First-principles data

When WMoS4 [P21/m] is calculated with GGA-PBE (remark: doubtful: the average over energy may be far from the value at the Fermi level itself, and can even change the other way), the density of states within about 0.4 eV of the Fermi level is 0.308 states/eV per atom.
When TiHf3CN3 [P4mm] (+2% biaxial strain parallel to (110), zero out-of-plane strain) is calculated with MS2, the calculated band gap is 0.00 eV.
We ran revPBE on Ca4AsNbS8 [C2/m] and found that its calculated band gap is 0.00 eV.
We ran DFT-LDA on NbTi [Pm-3m] (on the lattice of NbRu) and found that its density of states within about 0.2 eV of the Fermi level is 1.616 states/eV per atom and its mean Fermi velocity is 4.626 10⁵ m/s.